Simulation summary

At the PET-OMat-S (machine-learned potential) level, Sc2FeAg (space group P4/mmm, #123) shows an elastic modulus C44 of 38.02 GPa, a VRH Poisson's ratio of 0.307, a longitudinal wave velocity of the polycrystalline aggregate of 4.633 km/s, a S-wave velocity of the polycrystalline material of 2.446 km/s and a Debye characteristic temperature from elastic data of 311.8 K.
At the LDA level, the (11-20) surface of Pb2CdSn2S5 (space group R-3m) (4.1 Å film) shows a theoretical lowest direct bandgap of 1.488 eV.
At the WC level, SrFe2ZrO6 (space group Pmn2_1, #31) (remark: not the ground state) shows a total magnetic moment per atom of 0.64 μB/atom.
According to r2SCAN, Fe4Ir4Mn4Al3Ga (space group P-43m) has an enthalpy of formation of -0.42 eV atom⁻¹.
According to r2SCAN, Li-site Cd (CdLi) in Li2CuO2 (space group C2/m, #12) (1 in 12) has a cell parameter a of 6.475 Å, a lattice parameter b of 2.865 Å, a unit-cell parameter c of 5.315 Å, an average bond length at the dopant site (4 nearest neighbors) of 2.194 Å and a change in average atomic volume of 5.187 %.
At the LDA level, Ba2CoN2 (space group I4/mmm, #139) shows a density of states N(E) averaged over approximately EF ± 0.2 eV of 0.640 states/eV per atom, a spin polarization near EF of 82.49 %, a highest spin magnetic moment among all atomic sites of 0.693 Bohr magnetons, an E_MCA (positive: easy axis, negative: easy plane) of 0.013 meV per atom, a magnetocrystalline anisotropy energy per unit volume (positive values favor an easy axis) of 0.103 MJ/m³ and an element-resolved orbital moment for the most magnetic element of -0.005 Bohr magnetons.
At the HSE06 level, Sb-site Pb (PbSb) in half-Heusler ZrRuSb (1 in 8) shows a density of states N(E) averaged over approximately EF ± 0.4 eV of 0.905 states/eV per atom.
According to HSE06, the WSi3C4(010) surface (space group Cm, #8) (4.6 Å film) (remark: doubtful: this k-mesh is coarse for a metal) has an ionisation energy of 5.09 eV.
According to r2SCAN, the Ni2AuIn(100) surface (space group I-4m2, #119) (5.7 Å film) has a nearest-neighbor distance averaged over all atoms of 2.609 Å, a slab thickness between the outermost nuclei of 4.241 Å and a minimum interatomic distance of 2.561 Å.
At the r2SCAN level, the Ta7Mo(100) surface (space group I4/mmm, #139) (4.6 Å film) shows a work function of 4.64 eV.
According to r2SCAN, Sc4Zr5 (space group I4/mmm, #139) has a cell volume per atom of 23.8 Å3/atom.
According to HSE06, the Zr4ZnIn(110) surface (space group C2/m, #12) (10.9 Å film) has a work function of 3.70 eV.
At the r2SCAN level, a neutral La vacancy (site 4 of 5) in La12Y3In (space group P4/mmm) (32-atom cell) shows an average outward displacement of the defect's nearest neighbors of -0.100 Å and a largest atomic shift in the host crystal of 0.734 Å.
According to r2SCAN, Hf-site vanadium in Ti2Hf2MoC5 (space group R-3m, #166) (1 in 8) has a density of states N(E) averaged over approximately EF ± 0.4 eV of 0.245 states/eV per atom.
According to PBEsol, the Sc2Ge2Se5(010) surface (space group Cm, #8) (5.5 Å film) has an electron affinity of 3.61 eV.
According to PBEsol, vanadium-site Sb (Sb_{V}) in Y2VO5 (space group C2/c, #15) (1 in 4) has a net spin magnetic moment per cell of 2 Bohr magnetons and a highest spin magnetic moment among all atomic sites of 0.656 Bohr magnetons.
At the PBEsol level, the Pd2Te3(11-20) surface (space group R-3m, #166) (8.2 Å film) shows a work function of 4.67 eV.
According to rev-vdW-DF2, GeTe (space group Pnma, #62) has a theoretical bandgap energy of 0.34 eV. Experimentally, GeTe (amorphous) has an optical gap of 0.7 eV (amorphous).
At the LDA level, the AgSn4Se5(110) surface (space group I4/m, #87) (13.0 Å film) (remark: doubtful: it includes the strain energy of another functional's geometry) shows a specific surface energy of 0.50 J/m^2.
According to PBEsol, the ZrTaC(110) surface (space group C2/m, #12) (9.1 Å film) has a work function of 3.04 eV.
According to r2SCAN, the LaNi2BiAs(100) surface (space group P4/nmm, #129) (8.8 Å film) (remark: doubtful: the cells may differ in a second way, such as a distortion that only some of them made, so their differences needn't come from the stated change) has a density of states N(E) averaged over approximately EF ± 0.2 eV of 0.660 states/eV per atom.
At the PBEsol level, the (110) surface of B19 WIr (space group Pmma) (3.5 Å film) shows a specific surface energy of 3.54 J/m^2.
According to HISS, Ru-site Mn (MnRu) in RuI3 (space group P6_3/mcm, #193) (1 in 6) has a net spin magnetic moment per cell of 1.002 Bohr magnetons and a highest spin magnetic moment among all atomic sites of 4.471 Bohr magnetons.
According to r2SCAN, CoFe (space group P-6m2, #187) has a cell parameter a of 2.468 Å and a unit-cell parameter c of 4.309 Å.